Crystal & Symmetry & System & Theory & Remark & Result \\
\hline
β-silicon carbide & - & Ni at an interstitial site, net charge +1, 1 unpaired e⁻, 1E20 defects/cc, free-carrier scattering omitted & PBEsol (partly with r2SCAN force constants) + T-matrix and Boltzmann transport & the same calculation in r2SCAN missed its lab check on dopants that give free carriers; the defect's scattering is probably a little low; leaves out scattering by the defect's spin or reorientation; may not be converged in the phonon mesh; sensitive to a small gap between the defect's levels & relative lowering of the 300 K lattice thermal conductivity 61 %; added lattice thermal resistivity Δ(1/κ_L) at 300 K 3.2 m K/kW \\
corundum-type gallium oxide & - & F at an interstitial site, q = -1, defect density 1×10²⁰ cm⁻³, without phonon-carrier scattering, orientational average & HSE06 (partly with r2SCAN force constants) + T-matrix and Boltzmann transport & the same calculation in r2SCAN missed its lab check on dopants that give free carriers; the defect's scattering is probably a little low & relative lowering of the 300 K lattice thermal conductivity 6.8 %; added lattice thermal resistivity Δ(1/κ_L) at 300 K 5.0 m K/kW \\
β-Si3N4 & P63/m & As on Si's site, charge -3, As relaxed off the site, like an interstitial beside a vacancy, no free-carrier scattering, 1e20 defects/cm³, averaged over directions & r2SCAN + T-matrix and Boltzmann transport & this method missed its lab check on dopants that give free carriers; the defect's scattering is probably a little low; this method makes the pure crystal's conductivity far too high; a defect's relative effect may be much too large & relative lowering of the 300 K lattice thermal conductivity 69 % \\
wurtzite zinc oxide & P63mc, no. 186 & N replacing O, neutral defect, S = 1/2, concentration 1 × 10²⁰ cm⁻³, directionally averaged & r2SCAN + T-matrix and Boltzmann transport & this method missed its lab check; leaves out scattering by the defect's spin or reorientation; the change in the bonds probably reaches beyond the atoms calculated & relative lowering of the 300 K lattice thermal conductivity 13 %; added lattice thermal resistivity Δ(1/κ_L) at 300 K 3.1 m K/kW \\